Computed values

crystal	space group	functional	result
LiGaF3	P-1, #2	r²SCAN	atomic volume 12.5 Å^3/atom
KAcSiTe4	P21, #4	r2SCAN+rVV10	theoretical density 5.18 g cm⁻³; signed distance to the hull of all other phases (positive above) 0 meV per atom; E_coh per atom 3.87 eV/atom
LiHgBS3	Cc, #9	r2SCAN, of the electrons alone	optical birefringence 0.529; index of refraction 2.303
V3Co3Ni17P6	R3m, #160	r²SCAN	theoretical bandgap energy 0.00 eV